Calculated properties

With MS0, we obtain for BrF3PdTl2 [No. 38] (under +6.75% shear between [001] and [100]) an energy relative to the unstrained cell of 1.731 meV/atom and a shear stress of 0.357 GPa.
With PBEsol, we obtain for Nb5V2 [I4/mmm] (-1.2% biaxial strain in the (001) plane) an energy relative to the unstrained cell of 4.524 meV/atom and a mean in-plane stress, positive in tension of -3.418 GPa.
Calculations on Cd2OTe [No. 122] (biaxially strained by +1.5% in the (100) plane) with r2SCAN yield an energy relative to the unstrained cell of 1.329 meV/atom and a mean in-plane stress, positive in tension of 0.607 GPa.
With BKS (force field), we obtain for orthorhombic tridymite (silica) [No. 20] (under +3.6% shear between [001] and [100]) an energy relative to the unstrained cell of 1.675 meV/atom and a shear stress of 1.005 GPa.
Calculations on cubic perovskite BaNbO3 (biaxially strained by -2% in the (110) plane) with PET-OMAD-S (machine-learned potential) yield an energy relative to the unstrained cell of 11.09 meV/atom and a mean in-plane stress, positive in tension of -6.784 GPa.
With SevenNet-0 (machine-learned potential), we obtain for AlCu2Rh [No. 25] (under biaxial strain of -3% in the (001) plane, other dimensions fixed) an energy relative to the unstrained cell of 22.82 meV/atom and a mean in-plane stress, positive in tension of -9.869 GPa.
Calculations on Ge3In4PbTe4 [No. 6] (biaxially strained by +2.25% in the (001) plane) with r²SCAN+D3(BJ) (remark: doubtful) yield an energy relative to the unstrained cell of 7.438 meV/atom.
Calculations on Co3CuS4Se4 [No. 12] (under +3% shear between [010] and [100]) with PET-MAD-S 1.6 (machine-learned potential) yield an energy relative to the unstrained cell of 1.248 meV/atom and a shear stress of 0.746 GPa.
With r2SCAN, we obtain for ScTe2 [Immm] (+1.5% uniaxial strain along [010]) (remark: doubtful) an energy relative to the unstrained cell of 1.891 meV/atom.
With PET-OMat-S (machine-learned potential), we obtain for AlAsIn2N2 [No. 156] (biaxially strained by -1% in the (0001) plane) an energy relative to the unstrained cell of 1.445 meV/atom and a mean in-plane stress, positive in tension of -1.304 GPa.
With r2SCAN, we obtain for Ca2B2SiO7 [P-421m] (+2% uniaxial strain along [100], other dimensions held) an energy relative to the unstrained cell of 3.457 meV/atom and a uniaxial stress, positive in tension of 5.965 GPa.
With rigid-ion Morse (force field), we obtain for Ba2O9SrTi3 [No. 38] (under biaxial strain of -4.5% in the (010) plane, other dimensions fixed) (remark: doubtful) an energy relative to the unstrained cell of 72.72 meV/atom and a mean in-plane stress, positive in tension of -23.06 GPa.
With AM05, we obtain for SrPd4O8 [R-3m] (+1.5% biaxial strain in the (0001) plane) an energy relative to the unstrained cell of 4.397 meV/atom and a mean in-plane stress, positive in tension of 2.982 GPa.
With PET-OMat-S (machine-learned potential), we obtain for FeLiNbSn [No. 216] (biaxially strained by +1% in the (001) plane) an energy relative to the unstrained cell of 2.285 meV/atom and a mean in-plane stress, positive in tension of 2.471 GPa.
With PBEsol, we obtain for C4HfTaV2 [No. 12] (+1.5% axial strain in the [100] direction) an energy relative to the unstrained cell of 3.231 meV/atom and a uniaxial stress, positive in tension of 7.068 GPa.
With PET-OMat-S (machine-learned potential), we obtain for Ag5Al9Pd [No. 146] (under biaxial strain of +3.6% in the (10-10) plane, other dimensions fixed) an energy relative to the unstrained cell of 24.69 meV/atom and a mean in-plane stress, positive in tension of 5.582 GPa.
Calculations on CrB-type VB [Cmcm] (-1.5% uniaxial strain along [010]) with PET-OMAD-S (machine-learned potential) yield an energy relative to the unstrained cell of 3.455 meV/atom and a uniaxial stress, positive in tension of -8.558 GPa.
Calculations on Co2NbNiSi5 [No. 156] (+1% axial strain in the [1-100] direction) with PET-MAD-S 1.6 (machine-learned potential) yield an energy relative to the unstrained cell of 0.991 meV/atom and a uniaxial stress, positive in tension of 2.307 GPa.
With ADP (force field), we obtain for hcp copper [No. 194] (biaxially strained by +3% in the (0001) plane) an energy relative to the unstrained cell of 15.82 meV/atom and a mean in-plane stress, positive in tension of 6.798 GPa.
With HSE06, we obtain for hafnium monoxide [No. 189] (-1% axial strain in the [11-20] direction) an energy relative to the unstrained cell of 1.372 meV/atom and a uniaxial stress, positive in tension of -3.554 GPa.
Calculations on S3Sb4Se2Te [No. 156] (+1.5% axial strain in the [1-100] direction) with LDA yield an energy relative to the unstrained cell of 1.215 meV/atom and a uniaxial stress, positive in tension of 1.041 GPa.
Calculations on WIr5 [Amm2] (+2.4% biaxial strain in the (100) plane, other dimensions held) with PET-MAD-S 1.6 (machine-learned potential) yield an energy relative to the unstrained cell of 32.68 meV/atom and a mean in-plane stress, positive in tension of 14.43 GPa.
Calculations on HfPd8 [No. 139] (+2% axial strain in the [001] direction) with GFN1-xTB (tight binding) yield an energy relative to the unstrained cell of 1.529 meV/atom and a uniaxial stress, positive in tension of 1.504 GPa.
With PBEsol, we obtain for S2Se2SnZr [No. 8] (under biaxial strain of +3% in the (010) plane, other dimensions fixed) an energy relative to the unstrained cell of 10.10 meV/atom and a mean in-plane stress, positive in tension of 2.231 GPa.
With optB88-vdW, we obtain for 4H-germanium (under +1.5% shear between [0001] and [11-20]) an energy relative to the unstrained cell of 0.586 meV/atom and a shear stress of 0.525 GPa.
Calculations on MgSe5Te2Zn6 [No. 160] (biaxially strained by +1.6% in the (0001) plane) with PBEsol yield an energy relative to the unstrained cell of 3.905 meV/atom and a mean in-plane stress, positive in tension of 1.673 GPa.
Calculations on GdZn2 [No. 227] (+1% axial strain in the [110] direction) with PET-OMat-S (machine-learned potential) yield an energy relative to the unstrained cell of 0.501 meV/atom and a uniaxial stress, positive in tension of 0.831 GPa.
With MACE-MPA-0 (machine-learned potential), we obtain for PuRh2Si2 [No. 139] (under biaxial strain of +3% in the (100) plane, other dimensions fixed) (remark: not the ground state) an energy relative to the unstrained cell of 26.11 meV/atom and a mean in-plane stress, positive in tension of 7.742 GPa.
Calculations on Al3Fe4Mn [No. 123] (-1% axial strain in the [001] direction) with PET-OMat-S (machine-learned potential) yield an energy relative to the unstrained cell of 0.600 meV/atom and a uniaxial stress, positive in tension of -1.611 GPa.
Calculations on L10 CoPt ([001] axis strained by +1%, remaining dimensions unchanged) with PET-OMat-S (machine-learned potential) yield an energy relative to the unstrained cell of 0.975 meV/atom and a uniaxial stress, positive in tension of 2.375 GPa.
Calculations on CaFO [No. 12] (under biaxial strain of +3.6% in the (001) plane, other dimensions fixed) with r²SCAN+rVV10 yield an energy relative to the unstrained cell of 21.26 meV/atom and a mean in-plane stress, positive in tension of 6.718 GPa.
With PET-OMat-S (machine-learned potential), we obtain for Pb4STe3 [P4/mmm] (+2% uniaxial strain along [001], other dimensions held) an energy relative to the unstrained cell of 3.599 meV/atom and a uniaxial stress, positive in tension of 1.628 GPa.